DFT results

PET-OMat-S (machine-learned potential) run on tetragonal Al6TaTi (P4/mmm, tetragonal), Sn dopant on an Al site (next to 8 Al, 2 Ta and 2 Ti), 1 in 24 finished: ΔE_sub = 0.83 eV
r2SCAN run on orthorhombic ordered Zr0.5Ti0.5Si2 (Amm2, orthorhombic), As dopant on a Si site (site 4 of 4), 1 in 20 finished: ΔE_sub = 0.24 eV
r2SCAN run on monoclinic ordered Ga0.6Al0.4P (Cm, monoclinic), S dopant on a P site (site 4 of 5), 1 in 15 (remark: doubtful: it includes the strain energy of another functional's geometry) finished: ΔE_sub = 0.63 eV
PBEsol run on GeC3O8 (C2), Al substituting for C (site 2 of 2), 1 in 6 finished: ΔE_sub = -4.60 eV
PBE run on Zr4MoC5 (R-3m), W substituting for Zr (site 1 of 2), 1 in 12 finished: ΔE_sub = 2.03 eV
PET-OMAD-S (machine-learned potential) run on trigonal Ga3AsSb2 (P3m1, trigonal), Cd dopant on a Ga site (next to 1 As and 3 Sb), 1 in 12 finished: ΔE_sub = 0.81 eV
PBE run on AuInGa (F-43m), Pb substituting for In, 1 in 8 (remark: doubtful: it includes the strain energy of another functional's geometry) finished: ΔE_sub = 0.47 eV
PBEsol run on FePd (R-3m), Co substituting for Fe, 1 in 16 finished: ΔE_sub = 0.00 eV
PBE run on trigonal ordered Ge0.25Si0.75 (P3m1, trigonal), Mg dopant on a Si site (site 5 of 9), 1 in 27 finished: ΔE_sub = 1.93 eV
optB88-vdW run on trigonal Ge2SbAuTe5 (P3m1, trigonal), Bi dopant on a Ge site (site 1 of 2), 1 in 8 (remark: doubtful: it includes the strain energy of another functional's geometry) finished: ΔE_sub = -0.02 eV
LDA run on tetragonal Co6TaTi (P4/mmm, tetragonal), Mo dopant on a Ta site, 1 in 4 finished: ΔE_sub = 0.58 eV
vdW-DF2 run on hexagonal MoTaSe4 (P-6m2, hexagonal), Cl dopant on a Se site (next to 3 Ta), 1 in 16 (remark: doubtful: it includes the strain energy of another functional's geometry) finished: ΔE_sub = -1.29 eV
optB88-vdW run on TaAs (I41md), Ge substituting for As, 1 in 18 (remark: doubtful: it includes the strain energy of another functional's geometry) finished: ΔE_sub = 0.86 eV
MACE-MPA-0 (machine-learned potential) run on rhombohedral In2NAs (R3m, rhombohedral), O dopant on a N site, under -2% of biaxial strain in the (0001) plane (on the ordered crystal's own axes), 1 in 7 finished: ΔE_sub = -2.74 eV
SevenNet-l3i5 (machine-learned potential) run on trigonal Cs3Sb2Br9 (P-3m1), Sn substituting for Sb, 1 in 4 finished: ΔE_sub = -0.15 eV
PBEsol run on loellingite iron diarsenide, Co dopant on a Fe site, 1 in 8 finished: ΔE_sub = -0.03 eV
PBE run on TaNbO5 (Pm), Ti substituting for Nb, 1 in 4 finished: ΔE_sub = 1.20 eV
PBEsol run on BaPtSi3 (I4mm), Co substituting for Pt, 1 in 5 finished: ΔE_sub = 1.38 eV
PBEsol run on rhombohedral ordered Sn0.2Ge0.2Si0.6 (R3m, rhombohedral), In dopant on a Sn site (site 2 of 2), 1 in 6 (remark: doubtful: it relaxed to a cell whose proportions differ from the given one's by over 8%) finished: ΔE_sub = 0.45 eV
RPBE run on Mg2CdPAs (P3m1), In substituting for Cd, 1 in 6 (remark: doubtful: it includes the strain energy of another functional's geometry) finished: ΔE_sub = 0.58 eV
PBEsol run on trigonal AlGa3In2Sb6 (P3m1, trigonal), Ge dopant on a Sb site (site 6 of 6), 1 in 18 finished: ΔE_sub = 0.58 eV
r2SCAN run on orthorhombic ordered Hf0.5Ti1.5N (Amm2, orthorhombic), C dopant on a N site (next to 1 Hf and 5 Ti), 1 in 8 finished: ΔE_sub = 1.90 eV
PBEsol run on ZrTi5 (P-6m2), V substituting for Zr, 1 in 4 finished: ΔE_sub = 0.44 eV
r2SCAN run on Pd5CdSe (P4/mmm), Al substituting for Cd, 1 in 4 (remark: doubtful: it includes the strain energy of another functional's geometry) finished: ΔE_sub = -1.22 eV
PET-OMAD-S (machine-learned potential) run on orthorhombic ordered Si0.5Sn0.5 (Pmma, orthorhombic), Sb dopant on a Sn site, 1 in 16 finished: ΔE_sub = 0.30 eV
optB88-vdW run on MgAgAs-type NiLuSb, Sc dopant on a Lu site, 1 in 8 (remark: doubtful: it includes the strain energy of another functional's geometry) finished: ΔE_sub = -0.09 eV
r²SCAN+D3(BJ) run on beta-magnesium chloride (P-3m1, trigonal), S dopant on a Cl site, under +1% of biaxial strain in the (0001) plane, 1 in 36 (remark: doubtful: it includes the strain energy of another functional's geometry) finished: ΔE_sub = 3.08 eV
PBE run on HfSiN2O (P21), Ga substituting for Si, 1 in 6 finished: ΔE_sub = 4.04 eV
PBEsol run on cubic MoV4Ta (F-43m, cubic), Nb dopant on a vanadium site, 1 in 16 finished: ΔE_sub = 0.70 eV
PET-OMat-S (machine-learned potential) run on monoclinic AlSc2YN4 (P2/m, monoclinic), Si dopant on an Al site, 1 in 4 finished: ΔE_sub = 2.06 eV
AM05 run on YSc3B8 (P6/mmm), C substituting for B (site 1 of 2), 1 in 16 (remark: doubtful: it includes the strain energy of another functional's geometry) finished: ΔE_sub = 0.42 eV
PBE run on hexagonal ordered W0.5Mo0.5Se2 (P-6m2, hexagonal), Sc dopant on a W site, 1 in 4 (remark: doubtful: it includes the strain energy of another functional's geometry) finished: ΔE_sub = -0.47 eV